[PBE0-D3(BJ)] gaseous Mg(iPr)Cl: dipole moment = 2.37 D, HOMO energy = -6.63 eV, theoretical HOMO-LUMO gap = 5.47 eV, zero-point energy = 245.0 kJ/mol, standard entropy at 298 K = 359 J/(mol K), harmonic wavenumber of the strongest infrared band = 2991 cm-1
[HSE06-D3(BJ)//r²SCAN+rVV10] otherwise hydrogen-covered 4H-SiC(11-20), reaction PH2* → PH* + H* (decomposition of an adsorbed fragment; the group's H moves to a surface C atom that is bonded to its site) at two bonded surface atoms (Si-PH2 and bare C), slab model with a 1.07 nm² lateral cell (remark: r2SCAN+rVV10 missed its lab check on barriers): activation barrier = 1.01 eV, reverse barrier = 1.91 eV
[harmonic transition-state theory on optB88-vdW//rev-vdW-DF2] WO(CH3)Cl3* fragmentation step giving WOCl3* + CH3* on an W(110) slab (remark: the same calculation in rev-vdW-DF2 missed its lab check on barriers; no saddle, as the path falls straight to the products; further bonds break past the saddle): log10 of the forward rate constant in s⁻¹ (200 °C) = 11.4, log10 of the forward rate constant in s⁻¹ (300 °C) = 11.7, log10 of the forward rate constant in s⁻¹ (400 °C) = 12.0, log10 of the backward rate constant in s⁻¹ (300 °C, per site at unit coverages) = 1.7
[r²SCAN+rVV10] single Ca atom on freestanding 1H-WS2 monolayer with an S divacancy formed by removing the top and bottom S atoms of one column, where the adatom comes to rest: Bader charge of Ca = 1.47 e, Hirshfeld moment of Ca = 0.00 μB, net spin moment = 0 μB, shortest Ca-S distance = 2.96 Å, shortest Ca-W distance = 3.03 Å
[HSE06] ZnSe (zinc selenide), B-on-Se substitution: distance from the B atom to its nearest neighbour, Zn (charge +1) = 2.04 Å, displacement of the B atom from the lattice site (charge +1) = 0.74 Å, distance from the B atom to its nearest neighbour, Zn (charge 0) = 2.05 Å, displacement of the B atom from the lattice site (charge 0) = 0.50 Å, distance from the B atom to its nearest neighbour, Zn (charge -1) = 2.06 Å, displacement of the B atom from the lattice site (charge -1) = 0.09 Å
[r²SCAN] amorphous phase of In-Ga-Zn-O with 2:1:2 cation stoichiometry, O atom (bonded to 2 Ga and 1 Zn; 3.78 Å from the defect) at interstitial H (charge -1; as H on metal; nearest metals Zn at 1.6 Å, In at 2.1 Å, Zn at 2.5 Å, Ga at 2.5 Å and Zn at 3.2 Å) (remark: such values missed their lab check; a learned potential made the glass; usually not the lowest form at this charge; includes a lasting rearrangement of the glass): quadrupole coupling C_Q of ¹⁷O = 4.70 MHz, field-gradient asymmetry η = 0.75
[optB88-vdW//r²SCAN+rVV10] clean TiN(100), tricarbonyl(2,3-dimethylbutadiene)ruthenium adsorbed on a full inhibitor layer of acetylacetone (enol) (bound by Hacac → C5H7O2* + ½ H2; 3.4 per nm²), 1.78 nm² of surface per supercell (remark: not checked against measurements; its electronic state is in doubt): molecular adsorption energy (negative if bound) = -0.64 eV
[PBE0-D3(BJ)/SMD//B3LYP-D4 with no outer waters] aqueous conversion of [YF(OH)(H2O)6]⁺ (dodecahedral, singlet) to [YF(OH)(H2O)4]⁺ (octahedral, singlet), any H2O consumed or released counted as liquid water (remark: not checked against measurements): standard Gibbs energy change at 25 °C = -9.2 kJ/mol
[LDA] CaHfO3 in its perovskite form, biaxially strained (001) film, ε = +1%, space group P21/m (remark: not checked against measurements): theoretical band gap = 4.4 eV
[r²SCAN+rVV10] bare Al(111), C atom (in CH3; bonded to 3 H, and to Al of the surface) of reacted GaMe3 (split into C2H6Ga (on Al) and CH3 (on Al)), coverage 0.91 per nm² (remark: other products may be lower): bond length C-H = 1.09 Å, bond length C-Al (to the surface) = 2.00 Å, height above the adsorbate-free surface's top heavy atom = 2.7 Å
[rev-vdW-DF2//r²SCAN+rVV10] O3 on hydroxylated monoclinic ZrO2(-111) with 4.5 bridging OH per nm², not dissociated, surface concentration 0.75E14 cm-2 (remark: not checked against measurements): adsorption energy (negative if bound) = -0.71 eV
[PBEsol ΔSCF on r²SCAN+rVV10 geometries] surface-fluorinated (111)-oriented bixbyite In2O3 (fluorine areal density 10.1 nm⁻²), surface O atom (bonded to 3 In; 1.4 Å below the surface's top heavy atom; one of 3 alike) (remark: its lab check passed, but had no case like this; one of several forms of this termination): core-level O 1s binding energy (from the vacuum level, calibrated to one measured line) = 536.27 eV, core-level O 1s binding-energy shift (relative to the substrate's own line) = 0.03 eV